DFT results

When a free-standing (011) film of 5 cation layers cut from polar orthorhombic (Pmn21) HfO2 (indexed on a 3.4 × 5.1 × 3.8 Å cell, bare, faces named by its polarization as cut) is calculated with r2SCAN on r2SCAN+rVV10 geometries (remark: not checked against measurements), the E(parent bulk) − E(monoclinic P21/c bulk) is 125.0 meV per cation.
When a free-standing (110) film of 12 cation layers cut from tetragonal (P42/nmc) ZrO2 (indexed on a 3.6 × 3.6 × 5.2 Å cell, bare) is calculated with one-shot HSE06 on r2SCAN+rVV10 orbitals and geometries (remark: not checked against measurements), the E(parent bulk) − E(monoclinic P21/c bulk) is 96.6 meV per cation.
When a substrate-free Hf0.5Zr0.5O2 film with a thickness of 2 cation layers, cut parallel to the (111) plane of the polar Pca21 crystal (polarization along the c axis, alternating Hf/Zr layers, bare surfaces) is calculated with HSE06 on r2SCAN+rVV10 geometries (remark: not checked against measurements), the E(parent bulk) − E(monoclinic P21/c bulk) is 66.5 meV per cation and the vacuum level on the side the polarization points toward minus that on the opposite side is -0.81 eV.